DFT results

bare Ru(0001) surface, reaction MoO2Cl2 → MoO2Cl* + Cl* at a full inhibitor layer of (dimethylamino)trimethylsilane (bound by SiMe3(NMe2) → SiC5H14N* + ½ H2; 1.9 per nm²), less one molecule per cell,, surface cell area 1.57 nm², p = 10 Pa by transition-state theory on r2SCAN+rVV10 (remark: not checked against measurements; an upper limit; with estimated vibrations) -> log10 of the net rate per site in s⁻¹ at 250 °C, ignoring competing reactions 4.2, log10 of the net rate per site in s⁻¹ at 400 °C, ignoring competing reactions 4.2, log10 of the net rate per site in s⁻¹ at 550 °C, ignoring competing reactions 4.1
otherwise H-covered Si(110), band of the Si-H stretch of SiH bonded to Ge and two Si (one mode per cell) at the reacting site after the step SiH2Cl2(g) → SiH2Cl* + Cl* (at two bonded surface atoms (bare Ge and bare Ge)), 1.3 nm² cell by r2SCAN+rVV10 (remark: the product may have lower forms) -> bond length averaged over the stretching bonds 1.491 angstrom, Cartesian spring constant between the bonded atoms along the internuclear axis 16.2 eV/Å²
isolated neutral N–W atom pair, lowest-energy electronic solution found, vs. two non-interacting atoms by scalar-relativistic r2SCAN (remark: not checked against measurements; lacks spin-orbit coupling, which matters here) -> interaction energy at a separation of 1.4 Å -3.019 eV, interaction energy at a separation of 1.5 Å -5.138 eV
a-GaZnO (Ga:Zn = 1:1), O atom (neighbours Ga at 1.80 Å (which has 4 O), Ga at 1.89 Å (5 O), Ga at 1.94 Å (3 O); 3.1 Å from the defect) at an O vacancy holding one H (charge -1; as H on metal; the missing O was bonded to 2 Ga and 2 Zn; nearest metals Ga at 1.5 Å, Ga at 1.6 Å, Zn at 1.9 Å, Zn at 2.4 Å and Zn at 2.9 Å) by LAK on r2SCAN geometries (remark: such values missed their lab check; a learned potential made the glass; metals trap two of the electrons, and in HSE06 such forms are almost never as stable as charge +1) -> oxygen-17 quadrupolar coupling C_Q 4.81 MHz, quadrupole asymmetry parameter η 0.46
reaction Ru(acac)(CO)* → Ru(CO)* + acac* on Ru/Si-terminated CsCl-type RuSi(110), acac: acetylacetonate by r2SCAN+rVV10//rev-vdW-DF2 (remark: the same calculation in rev-vdW-DF2 missed its lab check) -> forward activation barrier from the adsorbed reactant 1.30 eV
[Ge(C2H4NO2)(OH)3] dissolved in water, trigonal bipyramidal, singlet, ligand bound by 1 O on N and 1 carbonyl O, protonated at amide N; ligand, in any protonation state: acetohydroxamate by B3LYP-D4/C-PCM with no outer waters -> max. harmonic vib. freq. 3801 cm^-1
the gas-phase reaction Al(EtCp)(CH3)2 → Al(EtCp)(CH3) + CH3 by a collision-limit estimate on CCSD(T)//PBE0-D3(BJ) with Lindemann falloff (remark: not checked against measurements) -> log10 of the upper-bound rate coefficient in s⁻¹ (300 °C, 100 Pa N2 buffer gas) -11.0
second intermediate in the aqueous cleavage of the Si-Si bond of Si(SiH3)(PH2)(OH)-SiH3 (a cluster model of silicon with phosphorus) by F⁻, 3 further explicit waters, etchant at 1 mol/L, associative path; at this point: with the bond broken and a new group on the center by ωB97M-V/SMD//B3LYP-D4 -> IAO partial charge of the central Si 1.23 e, IAO charge on the leaving Si -0.24 e, Wiberg bond order of the new Si–F bond 0.59